When ordered Cd₀.₅Zn₀.₅Te in P3m1 is calculated with DFT (r2SCAN), the mean electron effective mass is 0.10 electron masses.